Calculated properties

- FeScSi₃ (space group I4mm, #107), spin-orbit: if heavy: anisotropic Eliashberg theory in r²SCAN anisotropic Migdal–Eliashberg critical temperature T_c (r²SCAN, SOC-corrected where applicable) 1.9 K
- Zn₂CsGeP₃ (space group Ama2, #40): DFT-HSE06 calculated E_gap 0.48 eV
- CuIr₄Ti₄Li₃Si₄ (space group P-43m, #215), temperature: 900, bands: hse06, carriers: holes, doping: 19: strained cells' stresses (r²SCAN) AMSET input longitudinal modulus 299 GPa
- ZnAg₄ (space group I4/m, #87): DFT-r2SCAN G 24 GPa, tensile modulus 66 GPa
- WV₂O₈ (space group Pmmn, #59): DFT-HSE06 calculated lowest direct bandgap 2.92 eV
- Sn₁₉Zn₄Ba₄ (space group I-43m, #217), temperature: 600, bands: hse06, carriers: holes, doping: 19: AMSET without the carriers' screening of phonons (r²SCAN's bands fitted to HSE06's, with spin-orbit coupling) p-type carrier mobility at 600 K computed with AMSET 15 cm² V⁻¹ s⁻¹, AMSET hole mobility along the second-best axis at 600 K 15 cm² V⁻¹ s⁻¹, relative contribution of polar optical phonons to hole scattering in the pure crystal at 600 K 82 %, 1/τ_POP (holes, pure crystal, 600 K) 77.8 per ps, AMSET-calculated mobility at 600 K for a hole concentration of 10¹⁹ cm⁻³ 14 cm² V⁻¹ s⁻¹, electrical conductivity σ computed with AMSET for 10¹⁹ cm⁻³ hole doping at 600 K 54 S/cm
- SnGa₅KP₆ (space group P3m1, #156): DFT-HSE06 calculated E_gap 0.89 eV
- Mg₂TeSe (space group P6₃/mmc, #194): r²SCAN+rVV10 density 4.58 g/cm3, energy relative to competing phases 46 meV/atom, energy of cohesion 3.41 eV atom⁻¹
- CsAsTeO6 (space group P312): DFT-r2SCAN electronic dielectric permittivity ε_el (r2SCAN meta-GGA) 2.94
- Cu₄BaTlSe₄ (space group Cmmm, #65): DFT-r2SCAN density 7.08 g/cm3, energy relative to competing phases -5 meV/atom, energy of cohesion 3.67 eV atom⁻¹, D(E_F) 0.63 per eV per atom
- BaCaYInTe4 (space group P2/m), temperature: 300: DFT-r2SCAN maximum directional lattice thermal conductivity at 300 K from the Boltzmann transport equation with r2SCAN 1.00 W m⁻¹ K⁻¹, r2SCAN-BTE orientationally averaged lattice thermal conductivity at 300 K in the isotopically pure limit 0.91 W m⁻¹ K⁻¹, r2SCAN four-phonon scattering fraction for heat-carrying modes at 300 K 23 %, phonon mean free path at 50% cumulative lattice thermal conductivity at 300 K (BTE, r2SCAN) 5.6 nm, κ_lat along the a axis at 300 K from the phonon Boltzmann equation in r2SCAN 0.90 W m⁻¹ K⁻¹, κ_L along b at 300 K (r2SCAN, phonon BTE) 1.00 W m⁻¹ K⁻¹
- InCsSb₄ (space group Pnma, #62), temperature: 300: r²SCAN+rVV10 maximum directional lattice thermal conductivity at 300 K from the Boltzmann transport equation with r2SCAN 2.84 W m⁻¹ K⁻¹, r2SCAN-BTE orientationally averaged lattice thermal conductivity at 300 K in the isotopically pure limit 1.40 W m⁻¹ K⁻¹, Γ_4ph/Γ_total of heat-carrying phonons at 300 K (r2SCAN, BTE) 14.0 %, phonon mean free path at 50% cumulative lattice thermal conductivity at 300 K (BTE, r2SCAN) 15.8 nm, κ_lat along the a axis at 300 K from the phonon Boltzmann equation in r2SCAN 0.73 W m⁻¹ K⁻¹, κ_L along b at 300 K (r2SCAN, phonon BTE) 2.84 W m⁻¹ K⁻¹
- ZnZr₃ (space group P4/mmm, #123): DFT-PBEsol bulk modulus B_0 105 GPa
- V₂CrAlO₈ (space group C2/m, #12): r²SCAN+U (remark: without LO-TO splitting) highest optical phonon frequency at Γ 976 cm⁻¹
- AlCoFe₄Si₄ (10-17) (space group R3m, #160): DFT-PBEsol E_surf 2.27 J/m²
- TcCuO₄ (space group Cmcm, #63), temperature: 300: Boltzmann equation in PET-MAD, on a structure that the potential relaxed and DFT didn't average κ_L at 300 K (MLIP, BTE) 1.77 W m⁻¹ K⁻¹, κ_L along the highest-κ_L direction (BTE, MLIP, 300 K) 2.00 W m⁻¹ K⁻¹, lattice thermal conductivity along the least conductive direction at 300 K (BTE, machine-learned potential) 1.34 W m⁻¹ K⁻¹, highest-to-lowest directional ratio of lattice thermal conductivity κ_l at 300 K obtained by solving the BTE with a machine learning potential (MLP) 1.49, MLIP-BTE average κ_lat at 300 K with no isotope scattering 1.78 W m⁻¹ K⁻¹, mean relative phonon linewidth at 300 K (BTE, machine-learning potential) 5.47 %
- MgSr₂H₄F₂ (space group C2/m, #12): DFT-r2SCAN atomic volume 14.6 A^3/atom
- Os₃Ru₅Mg₈B₃₂ (space group Pm, #6), gap: HSE06, wavelength: 248, period: 100, width: 30, height: 150: Meep, on r²SCAN wire grid polarizer contrast ratio at 248 nm 38.9 dB, TM transmittance of the wire-grid polarizer at 248 nm 42 %
- bismuth copper selenium oxide (space group P4/nmm, #129): DFT-r2SCAN total magnetic moment per atom 0.00 Bohr magnetons per atom
- AlZn₂BiAg₂Te₂O₁₂ (0 0 1) (space group I4₁/acd, #142): DFT-r2SCAN (remark: may be polar) E_surf 1.05 J/m²
- CsCuO (space group Pnma), temperature: 300: Boltzmann equation in PET-MAD, on a structure that the potential relaxed and DFT didn't relative weight of the Wigner coherence term in κ_lat at 300 K (BTE with an ML interatomic potential) 13.14 %, Γ_4ph/Γ_total of heat-carrying modes (300 K, BTE, ML potential) 20.3 %, thermal-conductivity-weighted median phonon mean free path at 300 K from the BTE with a machine-learning interatomic potential 2.6 nm, a-axis lattice thermal conductivity at 300 K (BTE, machine-learned potential) 0.56 W m⁻¹ K⁻¹, BTE-calculated LTC along the b axis at 300 K using a machine-learning force field (MLFF) 1.96 W m⁻¹ K⁻¹, lattice contribution to the c-axis thermal conductivity at 300 K from Boltzmann transport theory with a machine learning potential (MLP) 0.53 W m⁻¹ K⁻¹
- CrB-type SrGe (space group Cmcm): r²SCAN+rVV10 formation energy per atom -0.74 eV atom⁻¹
- Ru₄TaZr₂Er (1 1 2) (space group P4/mmm, #123): DFT-r2SCAN E_surf 2.17 J/m²
- SnGeSi₄ (space group P-3m1, #164): DFT-HSE06 calculated E_gap 0.54 eV